First-principles data

Mg6SSe5 in No. 12 / r²SCANh / calculated lowest direct bandgap: 3.241 eV